Compound & Symmetry & Functional & Remark & Result \\
\hline
MgGa2Se3Te & P1 & SevenNet-0+D3(BJ) (machine-learned potential) & - & Hill shear modulus 16.42 GPa; E$_{Hill}$ 43.36 GPa; polycrystalline Poisson's ratio ν (Hill average) 0.320; aggregate compressional wave velocity V$_P$ 3.587 km/s; v$_t$ (polycrystal) 1.846 km/s; Debye temperature (elastic) 207.8 K \\
rhombohedral Lu$_2$IrNi$_3$ & R-3m & SevenNet-0 (machine-learned potential) & - & Hill shear modulus 38.29 GPa; E$_{Hill}$ 104.9 GPa; c$_{11}$ 207.2 GPa; c$_{12}$ 106.2 GPa; c$_{13}$ 104.6 GPa; c$_{33}$ 171.8 GPa \\
SnPt2S2Se4 & C2 & PET-OMat-S+D3(BJ) (machine-learned potential) & doubtful: it relaxed to a cell whose proportions differ from the given one's by over 8% & Hill shear modulus 20.24 GPa; E$_{Hill}$ 52.41 GPa; polycrystalline Poisson's ratio ν (Hill average) 0.295 \\
tetragonal Sc$_3$Ru$_2$Cu & P4/mmm & PET-MAD-S 1.6 (machine-learned potential) & - & Hill shear modulus 54.22 GPa; E$_{Hill}$ 139.7 GPa; c$_{11}$ 217.8 GPa; c$_{12}$ 49.54 GPa; c$_{13}$ 67.37 GPa; c$_{33}$ 185.2 GPa \\
monoclinic yttrium indium oxide (YInO$_3$) & Cm & PBEsol & - & Hill shear modulus 41.13 GPa; E$_{Hill}$ 112.6 GPa; highest Γ-point phonon frequency of the simulation cell 614.6 cm-1; E$_{mix}$ (ref. Y$_2$O$_3$ and In$_2$O$_3$, both C2/m) 14.63 meV per atom; polycrystalline Poisson's ratio ν (Hill average) 0.368; aggregate compressional wave velocity V$_P$ 5.529 km/s \\
monoclinic Hg$_2$ZnSeTe$_2$ & Cm & PET-OMat-S (machine-learned potential) & - & Hill shear modulus 16.18 GPa; E$_{Hill}$ 42.54 GPa; polycrystalline Poisson's ratio ν (Hill average) 0.315; aggregate compressional wave velocity V$_P$ 2.950 km/s; v$_t$ (polycrystal) 1.534 km/s; Debye temperature (elastic) 160.6 K \\
Sr2SbBr & P4/mmm & AM05 & - & Hill shear modulus 19.61 GPa; E$_{Hill}$ 48.51 GPa; c$_{11}$ 52.22 GPa; c$_{12}$ 25.83 GPa; c$_{13}$ 5.56 GPa \\
monoclinic Cd$_2$Si$_2$P$_3$Sb & C2 & PET-OMat-S (machine-learned potential) & - & Hill shear modulus 33.52 GPa; E$_{Hill}$ 85.52 GPa; polycrystalline Poisson's ratio ν (Hill average) 0.276; aggregate compressional wave velocity V$_P$ 4.998 km/s; v$_t$ (polycrystal) 2.783 km/s; Debye temperature (elastic) 320.9 K \\